| Crystal | Case | Functional | Highest Hirshfeld spin population on one Cl atom | Hirshfeld spin population on the N,N'-dimethylacetamidinato ligand |
|---|---|---|---|---|
| gaseous TiCl3(Me-amd)⁺ | doublet, cation of: trichloro(N,N'-dimethylacetamidinato)titanium | ωB97X-D3(BJ) | 0.01 | 0.98 |